Relaxed structures from a DFT study of Mn at the Σ13 (431)[-111] symmetric tilt grain boundary in bcc Mo

They can include metastable forms and reference structures, such as a clean host or a free molecule. Learned potentials proposed many of the starting structures, and made any amorphous part.

A periodic cell (MnMo159, net moment 2.8 μB), relaxed in r2SCAN with the first 24 atoms held:
160
Lattice="10.9146 0 0 -4.5478 9.2756 0 0 0 25.2111" pbc="T T T"
Mo 1.447 1.663 0.618
Mo 4.175 1.663 0.618
Mo 6.904 1.663 0.618
Mo 9.633 1.663 0.618
Mo -2.049 4.208 0.898
Mo 0.68 4.208 0.898
Mo 3.409 4.208 0.898
Mo 6.138 4.208 0.898
Mo -2.865 6.838 1.715
Mo -0.137 6.838 1.715
Mo 2.592 6.838 1.715
Mo 5.321 6.838 1.715
Mo -0.591 2.2 23.496
Mo 2.138 2.2 23.496
Mo 4.866 2.2 23.496
Mo 7.595 2.2 23.496
Mo -4.323 8.845 24.313
Mo -1.594 8.845 24.313
Mo 1.135 8.845 24.313
Mo 3.864 8.845 24.313
Mo -0.827 6.301 24.593
Mo 1.902 6.301 24.593
Mo 4.63 6.301 24.593
Mo 7.359 6.301 24.593
Mo -3.893 9.243 2.332
Mo -1.163 9.244 2.333
Mo 1.565 9.243 2.333
Mo 4.294 9.243 2.331
Mo -0.265 2.518 2.944
Mo 2.464 2.518 2.944
Mo 5.192 2.517 2.945
Mo 7.921 2.517 2.946
Mo -1.121 4.978 3.457
Mo 1.608 4.977 3.459
Mo 4.336 4.976 3.456
Mo 7.064 4.975 3.458
Mo -2.051 7.478 4.162
Mo 0.675 7.479 4.162
Mo 3.407 7.477 4.158
Mo 6.129 7.48 4.166
Mo 1.583 0.708 4.776
Mo 4.31 0.707 4.777
Mo 7.04 0.707 4.776
Mo 9.767 0.708 4.777
Mo 0.657 3.209 5.379
Mo 3.392 3.205 5.384
Mo 6.114 3.211 5.379
Mo 8.845 3.212 5.378
Mo -0.223 5.695 5.972
Mo 2.508 5.694 5.968
Mo 5.235 5.697 5.97
Mo 7.965 5.694 5.971
Mo -3.881 8.207 6.636
Mo -1.156 8.208 6.639
Mo 1.576 8.204 6.626
Mo 4.289 8.213 6.653
Mo -0.217 1.419 7.231
Mo 2.51 1.421 7.231
Mo 7.966 1.422 7.228
Mo 5.258 1.4 7.25
Mo -1.14 3.926 7.836
Mo 1.586 3.921 7.832
Mo 4.318 3.919 7.835
Mo 7.041 3.924 7.837
Mo -2.057 6.425 8.449
Mo 3.405 6.416 8.442
Mo 6.132 6.428 8.446
Mo 0.693 6.45 8.451
Mo -2.981 8.93 9.15
Mo 5.217 8.931 9.144
Mo -0.263 8.925 9.152
Mn 2.484 8.918 9.171
Mo 0.709 2.114 9.665
Mo 3.434 2.115 9.662
Mo 6.159 2.123 9.669
Mo 8.871 2.087 9.657
Mo -0.221 4.655 10.273
Mo 2.514 4.664 10.28
Mo 5.235 4.671 10.285
Mo 7.966 4.664 10.28
Mo -1.248 7.065 10.893
Mo 1.465 7.054 10.904
Mo 4.183 7.114 10.859
Mo 6.942 7.07 10.889
Mo 5.246 0.406 11.649
Mo 2.489 0.417 11.704
Mo 7.974 0.441 11.734
Mo 10.681 0.425 11.707
Mo -1.01 2.967 11.984
Mo 1.723 2.964 11.989
Mo 4.45 2.962 11.988
Mo 7.176 2.968 11.988
Mo -3.283 7.606 13.221
Mo -0.553 7.61 13.221
Mo 2.173 7.605 13.223
Mo 4.899 7.597 13.212
Mo 0.217 5.068 13.495
Mo 2.943 5.065 13.502
Mo 5.67 5.062 13.502
Mo 8.405 5.067 13.5
Mo 1.028 2.434 14.319
Mo 3.76 2.435 14.322
Mo 6.49 2.438 14.321
Mo 9.217 2.436 14.317
Mo 2.057 0.028 14.932
Mo 4.788 0.03 14.93
Mo 7.517 0.029 14.933
Mo 10.241 0.022 14.924
Mo -1.568 6.755 15.546
Mo 1.16 6.756 15.547
Mo 3.889 6.754 15.545
Mo 6.617 6.755 15.546
Mo -0.711 4.297 16.06
Mo 2.015 4.296 16.058
Mo 4.745 4.296 16.06
Mo 7.475 4.296 16.059
Mo 0.217 1.792 16.763
Mo 2.946 1.792 16.764
Mo 5.676 1.792 16.765
Mo 8.405 1.791 16.763
Mo -3.415 8.565 17.377
Mo -0.685 8.565 17.377
Mo 2.043 8.564 17.378
Mo 4.772 8.565 17.377
Mo -2.492 6.062 17.98
Mo 0.237 6.061 17.981
Mo 2.966 6.061 17.98
Mo 5.694 6.061 17.98
Mo -1.611 3.574 18.572
Mo 1.117 3.573 18.572
Mo 3.845 3.574 18.572
Mo 6.575 3.574 18.572
Mo 2.052 1.061 19.242
Mo 4.78 1.062 19.242
Mo 7.509 1.062 19.242
Mo 10.237 1.062 19.242
Mo -1.616 7.85 19.833
Mo 1.113 7.85 19.833
Mo 3.842 7.85 19.833
Mo 6.57 7.85 19.833
Mo -0.694 5.347 20.434
Mo 2.035 5.347 20.435
Mo 4.764 5.347 20.435
Mo 7.492 5.347 20.435
Mo 0.222 2.843 21.05
Mo 2.95 2.843 21.051
Mo 5.679 2.843 21.05
Mo 8.408 2.844 21.051
Mo 1.153 0.339 21.756
Mo 3.881 0.339 21.755
Mo 6.61 0.339 21.755
Mo 9.338 0.339 21.755
Mo -2.539 7.156 22.267
Mo 0.189 7.156 22.267
Mo 2.918 7.156 22.267
Mo 5.646 7.156 22.267
Mo -1.619 4.606 22.881
Mo 1.11 4.607 22.881
Mo 3.839 4.606 22.881
Mo 6.568 4.607 22.881

A periodic cell (MnMo159, net moment 3.2 μB), relaxed in r2SCAN with the first 24 atoms held:
160
Lattice="10.9146 0 0 -4.5478 9.2756 0 0 0 25.2111" pbc="T T T"
Mo 1.447 1.663 0.618
Mo 4.175 1.663 0.618
Mo 6.904 1.663 0.618
Mo 9.633 1.663 0.618
Mo -2.049 4.208 0.898
Mo 0.68 4.208 0.898
Mo 3.409 4.208 0.898
Mo 6.138 4.208 0.898
Mo -2.865 6.838 1.715
Mo -0.137 6.838 1.715
Mo 2.592 6.838 1.715
Mo 5.321 6.838 1.715
Mo -0.591 2.2 23.496
Mo 2.138 2.2 23.496
Mo 4.866 2.2 23.496
Mo 7.595 2.2 23.496
Mo -4.323 8.845 24.313
Mo -1.594 8.845 24.313
Mo 1.135 8.845 24.313
Mo 3.864 8.845 24.313
Mo -0.827 6.301 24.593
Mo 1.902 6.301 24.593
Mo 4.63 6.301 24.593
Mo 7.359 6.301 24.593
Mo -3.893 9.242 2.329
Mo -1.165 9.242 2.33
Mo 1.564 9.242 2.329
Mo 4.293 9.243 2.329
Mo -0.266 2.515 2.943
Mo 2.462 2.515 2.943
Mo 5.191 2.516 2.943
Mo 7.921 2.514 2.946
Mo -1.123 4.973 3.457
Mo 1.606 4.973 3.456
Mo 4.334 4.973 3.456
Mo 7.064 4.973 3.455
Mo -2.056 7.477 4.163
Mo 0.676 7.474 4.159
Mo 3.402 7.477 4.159
Mo 6.132 7.473 4.157
Mo 1.581 0.704 4.778
Mo 4.31 0.704 4.775
Mo 7.038 0.704 4.776
Mo 9.77 0.702 4.778
Mo 0.658 3.205 5.379
Mo 3.386 3.206 5.38
Mo 6.114 3.206 5.379
Mo 8.844 3.206 5.379
Mo -0.221 5.691 5.969
Mo 2.507 5.691 5.973
Mo 5.236 5.695 5.966
Mo 7.964 5.691 5.972
Mo -3.884 8.206 6.645
Mo -1.152 8.202 6.633
Mo 1.569 8.204 6.638
Mo 4.304 8.204 6.637
Mo -0.218 1.416 7.234
Mo 2.51 1.415 7.231
Mo 5.239 1.415 7.233
Mo 7.97 1.415 7.23
Mo -1.136 3.912 7.841
Mo 1.585 3.915 7.836
Mo 4.317 3.916 7.836
Mo 7.041 3.916 7.835
Mo -2.055 6.417 8.441
Mo 0.674 6.422 8.445
Mo 3.405 6.417 8.443
Mo 6.123 6.413 8.448
Mo -2.987 8.91 9.125
Mo 2.482 8.922 9.139
Mo -0.269 8.931 9.158
Mo 5.199 8.923 9.155
Mo 0.729 2.08 9.697
Mo 3.432 2.11 9.668
Mo 6.168 2.105 9.665
Mo 8.892 2.108 9.664
Mo -0.217 4.662 10.28
Mo 2.511 4.663 10.276
Mo 5.243 4.656 10.292
Mo 7.968 4.656 10.275
Mo -1.255 7.064 10.874
Mo 1.487 7.075 10.882
Mo 4.208 7.061 10.892
Mo 6.945 7.07 10.889
Mo 5.288 0.415 11.683
Mo 7.955 0.418 11.705
Mo 10.636 0.403 11.727
Mn 2.531 0.429 11.826
Mo 4.442 2.94 11.987
Mo -1.009 2.961 11.989
Mo 1.718 3.025 11.997
Mo 7.185 2.971 11.993
Mo -3.293 7.578 13.226
Mo -0.563 7.632 13.202
Mo 2.175 7.596 13.224
Mo 4.896 7.594 13.228
Mo 0.2 5.078 13.511
Mo 2.939 5.054 13.503
Mo 5.661 5.055 13.508
Mo 8.401 5.064 13.504
Mo 1.033 2.448 14.319
Mo 3.754 2.437 14.33
Mo 6.49 2.43 14.322
Mo 9.215 2.433 14.321
Mo 2.049 0.025 14.92
Mo 4.783 0.028 14.931
Mo 7.513 0.023 14.932
Mo 10.241 0.031 14.933
Mo 6.614 6.75 15.547
Mo -1.569 6.758 15.547
Mo 1.152 6.756 15.543
Mo 3.887 6.754 15.553
Mo -0.716 4.297 16.062
Mo 2.012 4.299 16.064
Mo 4.743 4.294 16.061
Mo 7.474 4.295 16.063
Mo 0.214 1.793 16.764
Mo 2.943 1.79 16.766
Mo 5.675 1.789 16.767
Mo 8.402 1.789 16.766
Mo -3.417 8.566 17.372
Mo -0.69 8.565 17.377
Mo 2.039 8.564 17.379
Mo 4.77 8.563 17.38
Mo -2.493 6.062 17.98
Mo 0.234 6.062 17.982
Mo 2.962 6.061 17.981
Mo 5.693 6.06 17.984
Mo -1.613 3.573 18.574
Mo 1.114 3.574 18.574
Mo 3.843 3.572 18.573
Mo 6.574 3.573 18.574
Mo 2.049 1.061 19.243
Mo 4.778 1.061 19.244
Mo 7.507 1.06 19.244
Mo 10.236 1.061 19.244
Mo 1.11 7.85 19.833
Mo 6.569 7.85 19.835
Mo -1.619 7.85 19.833
Mo 3.839 7.85 19.834
Mo -0.696 5.347 20.436
Mo 2.034 5.346 20.436
Mo 4.762 5.346 20.436
Mo 7.491 5.346 20.437
Mo 0.22 2.843 21.052
Mo 2.949 2.843 21.052
Mo 5.678 2.843 21.051
Mo 8.407 2.843 21.051
Mo 1.151 0.339 21.755
Mo 3.88 0.339 21.755
Mo 6.609 0.339 21.756
Mo 9.337 0.338 21.756
Mo -2.54 7.156 22.268
Mo 0.189 7.157 22.267
Mo 2.917 7.156 22.268
Mo 5.646 7.156 22.267
Mo -1.619 4.607 22.883
Mo 1.11 4.606 22.882
Mo 3.839 4.607 22.883
Mo 6.568 4.606 22.882

A slab (MnMo159, net moment 3.4 μB), relaxed in r2SCAN with the first 24 atoms held:
160
Lattice="10.9146 0 0 -4.5478 9.2756 0 0 0 36.94" pbc="T T F"
Mo -0.585 2.224 16.757
Mo 2.144 2.224 16.757
Mo 4.873 2.224 16.757
Mo 7.601 2.224 16.757
Mo -4.319 8.871 17.565
Mo -1.59 8.871 17.565
Mo 1.139 8.871 17.565
Mo 3.868 8.871 17.565
Mo -0.819 6.332 17.856
Mo 1.911 6.332 17.856
Mo 4.639 6.332 17.856
Mo 7.368 6.332 17.856
Mo 1.452 1.682 19.084
Mo 4.18 1.682 19.084
Mo 6.909 1.682 19.084
Mo 9.638 1.682 19.084
Mo -2.052 4.222 19.363
Mo 0.677 4.222 19.363
Mo 3.405 4.222 19.363
Mo 6.134 4.222 19.363
Mo -2.862 6.845 20.187
Mo -0.134 6.845 20.187
Mo 2.595 6.845 20.187
Mo 5.324 6.845 20.187
Mo -3.42 7.45 6.494
Mo -0.692 7.45 6.494
Mo 2.037 7.45 6.494
Mo 4.766 7.45 6.494
Mo 0.181 5.031 7.016
Mo 2.91 5.031 7.016
Mo 5.638 5.031 7.016
Mo 8.367 5.031 7.016
Mo 1.143 2.529 7.617
Mo 3.872 2.529 7.617
Mo 6.6 2.529 7.617
Mo 9.329 2.529 7.617
Mo 2.035 0.054 8.109
Mo 4.763 0.054 8.109
Mo 7.492 0.054 8.109
Mo 10.221 0.054 8.109
Mo -1.566 6.815 8.768
Mo 1.163 6.815 8.768
Mo 3.891 6.815 8.768
Mo 6.62 6.815 8.768
Mo -0.679 4.313 9.371
Mo 2.05 4.313 9.371
Mo 4.779 4.313 9.371
Mo 7.507 4.313 9.371
Mo 0.265 1.814 9.998
Mo 2.993 1.814 9.998
Mo 5.722 1.814 9.998
Mo 8.451 1.814 9.998
Mo -3.394 8.611 10.601
Mo -0.665 8.611 10.601
Mo 2.064 8.611 10.601
Mo 4.792 8.611 10.601
Mo -2.491 6.099 11.256
Mo 0.237 6.099 11.256
Mo 2.966 6.099 11.256
Mo 5.695 6.099 11.256
Mo -1.597 3.589 11.849
Mo 1.132 3.588 11.849
Mo 3.861 3.589 11.848
Mo 6.589 3.589 11.849
Mo 2.064 1.084 12.498
Mo 4.793 1.084 12.498
Mo 7.521 1.084 12.498
Mo 10.25 1.084 12.498
Mo -1.613 7.887 13.09
Mo 1.116 7.887 13.089
Mo 3.845 7.887 13.089
Mo 6.573 7.887 13.089
Mo -0.674 5.38 13.7
Mo 2.055 5.38 13.7
Mo 4.784 5.38 13.7
Mo 7.512 5.38 13.7
Mo 0.237 2.874 14.311
Mo 2.966 2.874 14.311
Mo 5.694 2.874 14.311
Mo 8.423 2.874 14.312
Mo 1.164 0.37 15.007
Mo 3.893 0.369 15.007
Mo 6.622 0.369 15.008
Mo 9.35 0.369 15.007
Mo -2.529 7.183 15.521
Mo 0.2 7.183 15.521
Mo 2.929 7.183 15.522
Mo 5.657 7.183 15.521
Mo -1.608 4.632 16.148
Mo 1.12 4.632 16.149
Mo 3.849 4.632 16.149
Mo 6.577 4.632 16.148
Mo -3.887 9.254 20.79
Mo -1.163 9.257 20.797
Mo 1.567 9.255 20.793
Mo 4.297 9.257 20.798
Mo -0.262 2.533 21.414
Mo 2.466 2.532 21.417
Mo 5.194 2.532 21.415
Mo 7.922 2.533 21.414
Mo -1.115 4.99 21.931
Mo 1.614 4.992 21.931
Mo 4.341 4.992 21.933
Mo 7.071 4.99 21.933
Mo -2.044 7.497 22.628
Mo 0.686 7.496 22.63
Mo 3.412 7.493 22.625
Mo 6.144 7.496 22.627
Mo 1.585 0.73 23.245
Mo 4.32 0.726 23.24
Mo 7.045 0.728 23.239
Mo 9.775 0.722 23.231
Mo 3.383 3.232 23.849
Mo 6.109 3.232 23.847
Mo 0.656 3.231 23.854
Mo 8.844 3.227 23.85
Mo -0.219 5.704 24.44
Mo 2.509 5.704 24.448
Mo 5.236 5.705 24.442
Mo 7.965 5.705 24.439
Mo -3.876 8.21 25.092
Mo -1.149 8.208 25.087
Mo 1.581 8.205 25.09
Mo 4.315 8.218 25.09
Mo -0.22 1.448 25.703
Mo 2.508 1.443 25.685
Mo 5.225 1.446 25.69
Mo 7.961 1.443 25.677
Mo -1.135 3.96 26.328
Mo 1.604 3.954 26.337
Mo 4.327 3.95 26.337
Mo 7.056 3.959 26.328
Mo -2.014 6.434 26.945
Mo 0.703 6.436 26.942
Mo 3.441 6.429 26.944
Mo 6.163 6.436 26.942
Mo -2.952 8.926 27.573
Mo -0.232 8.936 27.559
Mo 2.498 8.928 27.561
Mo 5.224 8.93 27.567
Mo 0.676 2.15 28.134
Mo 3.392 2.163 28.21
Mo 6.16 2.158 28.156
Mo 8.863 2.158 28.163
Mo -0.22 4.624 28.821
Mo 2.497 4.706 28.803
Mo 5.214 4.661 28.836
Mo 7.939 4.688 28.816
Mo 1.577 7.147 29.314
Mo 7.027 7.145 29.316
Mo -1.143 7.154 29.322
Mo 4.329 7.159 29.325
Mo 2.482 0.319 29.912
Mo 5.188 0.377 29.922
Mo 7.893 0.371 29.917
Mo 10.68 0.427 29.9
Mo -1.247 2.816 30.429
Mo 4.373 2.78 30.441
Mo 7.035 2.793 30.444
Mn 1.535 2.839 30.578

A slab (MnMo159, net moment 3.3 μB), relaxed in r2SCAN with the first 24 atoms held:
160
Lattice="10.9146 0 0 -4.5478 9.2756 0 0 0 36.94" pbc="T T F"
Mo -0.585 2.224 16.757
Mo 2.144 2.224 16.757
Mo 4.873 2.224 16.757
Mo 7.601 2.224 16.757
Mo -4.319 8.871 17.565
Mo -1.59 8.871 17.565
Mo 1.139 8.871 17.565
Mo 3.868 8.871 17.565
Mo -0.819 6.332 17.856
Mo 1.911 6.332 17.856
Mo 4.639 6.332 17.856
Mo 7.368 6.332 17.856
Mo 1.452 1.682 19.084
Mo 4.18 1.682 19.084
Mo 6.909 1.682 19.084
Mo 9.638 1.682 19.084
Mo -2.052 4.222 19.363
Mo 0.677 4.222 19.363
Mo 3.405 4.222 19.363
Mo 6.134 4.222 19.363
Mo -2.862 6.845 20.187
Mo -0.134 6.845 20.187
Mo 2.595 6.845 20.187
Mo 5.324 6.845 20.187
Mo -3.423 7.447 6.495
Mo -0.694 7.448 6.495
Mo 2.035 7.447 6.495
Mo 4.763 7.448 6.495
Mo 0.179 5.028 7.017
Mo 2.908 5.028 7.018
Mo 5.636 5.028 7.017
Mo 8.365 5.028 7.018
Mo 1.141 2.526 7.618
Mo 3.869 2.526 7.618
Mo 6.598 2.526 7.618
Mo 9.327 2.526 7.618
Mo 2.033 0.051 8.11
Mo 4.761 0.051 8.11
Mo 7.49 0.051 8.11
Mo 10.219 0.051 8.11
Mo -1.568 6.813 8.769
Mo 1.161 6.813 8.77
Mo 3.89 6.813 8.77
Mo 6.618 6.813 8.769
Mo -0.68 4.31 9.372
Mo 2.048 4.311 9.372
Mo 4.777 4.311 9.372
Mo 7.505 4.311 9.372
Mo 0.263 1.811 9.998
Mo 2.991 1.811 9.998
Mo 5.72 1.811 9.998
Mo 8.449 1.811 9.998
Mo -3.395 8.609 10.602
Mo -0.667 8.609 10.602
Mo 2.062 8.609 10.602
Mo 4.791 8.609 10.602
Mo -2.493 6.097 11.256
Mo 0.236 6.097 11.257
Mo 2.965 6.097 11.257
Mo 5.693 6.097 11.256
Mo -1.598 3.587 11.849
Mo 1.131 3.587 11.849
Mo 3.859 3.587 11.849
Mo 6.588 3.587 11.849
Mo 2.063 1.083 12.498
Mo 4.791 1.083 12.498
Mo 7.52 1.083 12.498
Mo 10.249 1.083 12.498
Mo -1.614 7.886 13.09
Mo 1.115 7.886 13.09
Mo 3.844 7.886 13.09
Mo 6.572 7.886 13.09
Mo -0.675 5.379 13.701
Mo 2.054 5.379 13.701
Mo 4.783 5.379 13.701
Mo 7.512 5.379 13.701
Mo 0.236 2.874 14.312
Mo 2.965 2.873 14.312
Mo 5.694 2.874 14.312
Mo 8.422 2.873 14.312
Mo 1.163 0.369 15.008
Mo 3.893 0.369 15.007
Mo 6.621 0.369 15.008
Mo 9.35 0.369 15.007
Mo -2.53 7.183 15.521
Mo 0.2 7.182 15.522
Mo 2.928 7.182 15.521
Mo 5.657 7.183 15.522
Mo -1.61 4.632 16.149
Mo 1.12 4.631 16.149
Mo 6.577 4.63 16.149
Mo 3.849 4.632 16.15
Mo -3.889 9.255 20.79
Mo -1.162 9.254 20.794
Mo 1.568 9.255 20.79
Mo 4.296 9.255 20.792
Mo -0.262 2.531 21.416
Mo 2.465 2.531 21.416
Mo 5.194 2.532 21.417
Mo 7.923 2.531 21.418
Mo -1.115 4.99 21.93
Mo 1.615 4.99 21.931
Mo 4.341 4.99 21.929
Mo 7.072 4.99 21.928
Mo -2.048 7.498 22.634
Mo 0.688 7.495 22.629
Mo 3.412 7.498 22.628
Mo 6.141 7.493 22.624
Mo 1.592 0.726 23.243
Mo 4.321 0.727 23.237
Mo 7.05 0.726 23.237
Mo 9.781 0.725 23.24
Mo 0.655 3.232 23.848
Mo 8.838 3.234 23.848
Mo 3.382 3.231 23.853
Mo 6.108 3.235 23.851
Mo -0.216 5.705 24.436
Mo 2.516 5.701 24.443
Mo 5.243 5.712 24.438
Mo 7.968 5.707 24.442
Mo -3.877 8.214 25.105
Mo -1.144 8.209 25.085
Mo 1.576 8.213 25.094
Mo 4.312 8.209 25.091
Mo -0.227 1.446 25.681
Mo 2.504 1.443 25.68
Mo 5.233 1.443 25.682
Mo 7.961 1.447 25.678
Mo -1.126 3.953 26.335
Mo 1.598 3.959 26.334
Mo 4.329 3.954 26.344
Mo 7.054 3.958 26.335
Mo -2.013 6.432 26.938
Mo 0.714 6.439 26.93
Mo 3.446 6.437 26.94
Mo 6.162 6.431 26.948
Mo -2.963 8.922 27.536
Mo -0.254 8.938 27.587
Mo 2.502 8.934 27.555
Mo 5.22 8.947 27.578
Mo 0.725 2.139 28.189
Mo 3.429 2.162 28.161
Mo 6.16 2.151 28.168
Mo 8.884 2.176 28.161
Mo -0.246 4.677 28.811
Mo 2.465 4.678 28.835
Mo 5.206 4.676 28.836
Mo 7.926 4.68 28.825
Mo -1.131 7.112 29.301
Mo 1.588 7.16 29.322
Mo 4.316 7.155 29.316
Mo 7.067 7.17 29.309
Mo 5.243 0.343 29.907
Mo 7.909 0.384 29.935
Mo 10.585 0.414 29.917
Mn 2.451 0.347 30.045
Mo -1.156 2.825 30.445
Mo 4.264 2.764 30.411
Mo 7.044 2.789 30.438
Mo 1.531 2.894 30.436

A slab (MnMo159, net moment 3.3 μB), relaxed in r2SCAN with the first 24 atoms held:
160
Lattice="10.9146 0 0 -4.5478 9.2756 0 0 0 36.94" pbc="T T F"
Mo -0.585 2.224 16.757
Mo 2.144 2.224 16.757
Mo 4.873 2.224 16.757
Mo 7.601 2.224 16.757
Mo -4.319 8.871 17.565
Mo -1.59 8.871 17.565
Mo 1.139 8.871 17.565
Mo 3.868 8.871 17.565
Mo -0.819 6.332 17.856
Mo 1.911 6.332 17.856
Mo 4.639 6.332 17.856
Mo 7.368 6.332 17.856
Mo 1.452 1.682 19.084
Mo 4.18 1.682 19.084
Mo 6.909 1.682 19.084
Mo 9.638 1.682 19.084
Mo -2.052 4.222 19.363
Mo 0.677 4.222 19.363
Mo 3.405 4.222 19.363
Mo 6.134 4.222 19.363
Mo -2.862 6.845 20.187
Mo -0.134 6.845 20.187
Mo 2.595 6.845 20.187
Mo 5.324 6.845 20.187
Mo -3.422 7.448 6.494
Mo -0.694 7.448 6.494
Mo 2.035 7.448 6.494
Mo 4.764 7.448 6.494
Mo 0.179 5.029 7.017
Mo 2.908 5.029 7.017
Mo 5.637 5.029 7.017
Mo 8.365 5.029 7.017
Mo 1.141 2.527 7.618
Mo 3.869 2.527 7.618
Mo 6.598 2.527 7.618
Mo 9.327 2.527 7.618
Mo 2.033 0.052 8.109
Mo 4.762 0.052 8.109
Mo 7.49 0.052 8.109
Mo 10.219 0.052 8.109
Mo -1.568 6.813 8.769
Mo 1.161 6.813 8.769
Mo 3.89 6.813 8.769
Mo 6.618 6.814 8.769
Mo -0.68 4.311 9.372
Mo 2.048 4.311 9.372
Mo 4.777 4.311 9.372
Mo 7.506 4.311 9.372
Mo 0.263 1.812 9.998
Mo 2.992 1.812 9.998
Mo 5.72 1.812 9.998
Mo 8.449 1.812 9.998
Mo -3.395 8.61 10.602
Mo -0.667 8.61 10.602
Mo 2.062 8.61 10.602
Mo 4.791 8.61 10.602
Mo -2.493 6.097 11.256
Mo 0.236 6.097 11.256
Mo 2.965 6.097 11.256
Mo 5.693 6.097 11.256
Mo -1.598 3.587 11.849
Mo 1.131 3.587 11.849
Mo 3.859 3.587 11.849
Mo 6.588 3.587 11.849
Mo 2.063 1.083 12.498
Mo 4.791 1.083 12.498
Mo 7.52 1.083 12.498
Mo 10.249 1.083 12.498
Mo -1.614 7.886 13.09
Mo 1.115 7.886 13.09
Mo 3.843 7.886 13.09
Mo 6.572 7.886 13.09
Mo -0.675 5.38 13.7
Mo 2.054 5.38 13.7
Mo 4.782 5.38 13.7
Mo 7.511 5.38 13.7
Mo 0.236 2.874 14.312
Mo 2.965 2.874 14.312
Mo 5.694 2.874 14.312
Mo 8.422 2.874 14.312
Mo 1.164 0.369 15.008
Mo 3.892 0.369 15.007
Mo 6.621 0.369 15.007
Mo 9.349 0.369 15.008
Mo -2.53 7.183 15.521
Mo 0.199 7.183 15.521
Mo 2.928 7.182 15.521
Mo 5.656 7.183 15.521
Mo -1.61 4.632 16.148
Mo 1.119 4.632 16.148
Mo 3.848 4.632 16.149
Mo 6.576 4.631 16.148
Mo -3.89 9.256 20.795
Mo -1.159 9.253 20.792
Mo 1.568 9.254 20.792
Mo 4.295 9.256 20.794
Mo -0.261 2.531 21.414
Mo 2.466 2.531 21.416
Mo 5.196 2.531 21.416
Mo 7.923 2.531 21.413
Mo -1.117 4.988 21.927
Mo 1.609 4.991 21.935
Mo 4.342 4.989 21.931
Mo 7.068 4.992 21.93
Mo -2.041 7.495 22.631
Mo 0.686 7.495 22.635
Mo 3.414 7.495 22.63
Mo 6.143 7.494 22.628
Mo 1.591 0.726 23.237
Mo 4.32 0.728 23.239
Mo 7.048 0.726 23.244
Mo 9.775 0.728 23.241
Mo 3.383 3.233 23.845
Mo 6.116 3.23 23.847
Mo 8.844 3.24 23.844
Mo 0.656 3.235 23.852
Mo 2.515 5.704 24.44
Mo 5.233 5.707 24.449
Mo 7.972 5.706 24.439
Mo -0.217 5.709 24.45
Mo -3.877 8.212 25.084
Mo -1.151 8.212 25.091
Mo 1.58 8.208 25.087
Mo 4.308 8.206 25.089
Mo -0.229 1.444 25.678
Mo 2.507 1.443 25.688
Mo 5.228 1.446 25.68
Mo 7.96 1.442 25.685
Mo -1.135 3.951 26.337
Mo 1.605 3.954 26.333
Mo 4.331 3.955 26.326
Mo 7.059 3.952 26.333
Mo -2.027 6.44 26.947
Mo 0.709 6.431 26.918
Mo 6.174 6.432 26.93
Mo 3.41 6.442 26.975
Mo 2.505 8.953 27.549
Mo -2.965 8.941 27.56
Mo -0.207 8.91 27.588
Mo 5.235 8.924 27.565
Mo 0.696 2.16 28.16
Mo 3.427 2.162 28.159
Mo 6.148 2.162 28.168
Mo 8.892 2.164 28.17
Mo 2.512 4.625 28.806
Mo -0.228 4.708 28.81
Mo 5.221 4.67 28.827
Mo 7.936 4.67 28.827
Mo 4.373 7.146 29.31
Mo 7.043 7.146 29.327
Mo -1.198 7.16 29.31
Mn 1.593 7.134 29.441
Mo 7.887 0.35 29.896
Mo 2.445 0.381 29.923
Mo 5.144 0.423 29.936
Mo 10.639 0.381 29.921
Mo -1.156 2.783 30.431
Mo 1.587 2.795 30.426
Mo 7.027 2.792 30.444
Mo 4.331 2.798 30.465
